Q: What does r2SCAN give for a neutral Se-site vacancy (V_Se) (next to 3 Cd and 1 Mg) in rhombohedral MgCdSe2 (R3m, no. 160) (relative to the pure elements, supercell of 28 atoms)?
A: The formation energy is 3.13 eV.

Task: estimate the PBE result for a neutral N-site vacancy (V_N) in delta′-Ti2N (30-atom simulation cell, Ti-rich chemical potentials) (remark: doubtful: it includes the strain energy of another functional's geometry).
Answer: formation energy 0.41 eV